{"compound": "tetragonal RePd5Sn", "space_group": "P4/mmm", "method": "PET-OMat-S (machine-learned potential)", "polycrystalline shear modulus in the Voigt-Reuss-Hill approximation [GPa]": 57.11, "E_Hill [GPa]": 152.3, "C11 [GPa]": 211.0, "C12 [GPa]": 130.2, "C13 [GPa]": 123.8, "C33 [GPa]": 196.3}